Computed values

ordered W0.5Mo0.5S2 (Cmm2), 2D slab, 1-layer slab
functional: optB88-vdW
ionization potential: 6.01 eV

MgLaNO (Pca21), (100) face, d_slab = 5.7 Å
functional: r²SCAN+D3(BJ)-ATM
ionization potential: 3.43 eV

TlIn4I5 (Immm), (100) face, d_slab = 4.8 Å
functional: DFT-PBEsol
ionization potential: 5.14 eV

ordered Sr0.5Ca0.5Te2 (P4/nbm), (100) face, d_slab = 3.4 Å
functional: hybrid DFT (HSE06)
ionization potential: 5.14 eV

KClF2 (R-3m), (11-20) face, d_slab = 8.6 Å
functional: hybrid DFT (HSE06)
ionization potential: 7.58 eV

GaAlBAs3 (Cm), (010) face, d_slab = 9.4 Å
functional: DFT (LDA)
ionization potential: 5.28 eV

HfO2, (100) slab, approximately 7 Å thick
functional: WC
ionization potential: 5.81 eV

Cs2PdH4 (P42/mnm), (100) face, d_slab = 12.2 Å
functional: BEEF-vdW
ionization potential: 4.27 eV

Ge3S2I2 (C2/m), 2D slab, 2L
functional: DFT (r2SCAN)
ionization potential: 5.25 eV

Rb2CaZn2Se4 (C2/m), (010) face, d_slab = 4.1 Å
functional: DFT-PBEsol
ionization potential: 4.49 eV

RbGdO2 (R-3m), (11-20) face, d_slab = 3.5 Å
functional: HISS
ionization potential: 4.75 eV

Y4SnC2Bi (P-6m2), (11-20) face, d_slab = 3.6 Å
functional: HISS
ionization potential: 2.69 eV

Hg4ZnSe2Te3 (R3m), (11-20) face, d_slab = 6.6 Å
functional: DFT-PBEsol
ionization potential: 5.10 eV

Sr2NF, (001) slab, ~13 Å thick, outermost F replaced by H
functional: HISS+SOC
ionization potential: 3.21 eV

NaCuZrTe3 (Pnma), (100) face, d_slab = 7.4 Å
functional: HISS
ionization potential: 4.10 eV

YScCS (R3m), (11-20) surface, 5.3 Å film
functional: hybrid DFT (HSE06)
ionization potential: 3.48 eV

Sr2SiF8 (C2/m), (001) surface, 13.1 Å film
functional: DFT-PBEsol
ionization potential: 6.32 eV

Sn2Se3 (R-3c), (0001) face, d_slab = 6.5 Å
functional: r²SCAN+D3(BJ)
ionization potential: 5.22 eV

Cu2GeS3 (Imm2), (100) surface, 5.6 Å film
functional: DFT-PBEsol
ionization potential: 5.20 eV

Ga2Te5 (I4/m), (101) face, d_slab = 10.3 Å
functional: DFT-PBEsol
ionization potential: 5.15 eV

SnGe4Si (I-4m2), (100) surface, 8.2 Å film, hydrogen-capped
functional: DFT (LDA)
ionization potential: 4.45 eV

SrVZnF6 (P312), (11-20) face, d_slab = 8.1 Å
functional: HISS
ionization potential: 5.82 eV

LaFeO3 (R-3c), (11-20) face, d_slab = 10.9 Å
functional: hybrid DFT (HSE06)
remark: doubtful
ionization potential: 4.83 eV

CsLiZrF6 (P312), (11-20) surface, 5.5 Å film
functional: DFT-PBEsol
ionization potential: 9.03 eV